DFT results

r2SCAN meta-GGA gives S substituting for Al at the metastable form of the coincidence interface of Al-terminated θ-CuAl2(001) with N-terminated WC-type TaN(0001) (substituting for Al 2.2 Å from the interface plane, one solute atom per 1.08 nm², matched at 3:15 surface cells, rotated by 15°, TaN strained by 0.1% and -3.7%) (remark: not checked against measurements; an idealized interface, with no sites tried inside the TaN; the clean interface may be only metastable; a lower structure may exist) a ΔE_seg from a substitutional site in bulk CuAl₂ (negative = attractive) of -1.00 eV. r2SCAN meta-GGA gives S on the Cu site at the (112)[11̄0] symmetric tilt grain boundary in θ-CuAl₂ (one solute atom per 0.83 nm²) (remark: not checked against measurements; the solute relaxes over 1 Å off that site) a min E_seg vs. substitutional solute in bulk CuAl₂ (E_seg < 0: segregation favored) of -0.99 eV. r2SCAN meta-GGA gives Cl substituting for Al at the coincidence interface of Al-terminated θ-CuAl2(001) with TiN(001) (one solute atom per 0.72 nm², matched at 1:4 surface cells, rotated by 0°, TiN strained by 0.3% and 0.3%) (remark: not checked against measurements; an idealized interface, with no sites tried inside the TiN; the solute relaxes over 1 Å off that site) a min E_seg vs. substitutional solute in bulk CuAl₂ (E_seg < 0: segregation favored) of -0.73 eV. r2SCAN+rVV10 predicts that Cu substituting for Al at the coincidence interface of Al-terminated θ-CuAl2(001) with two sheets of graphene (one antisite atom per 1.08 nm², matched at 3:20 surface cells, rotated by 15°, graphene strained by 3.5% and -0.4%) (remark: not checked against measurements; an idealized interface, with no sites tried inside the graphene) has a min E_seg vs. substitutional solute in bulk CuAl₂ (E_seg < 0: segregation favored) of -0.12 eV.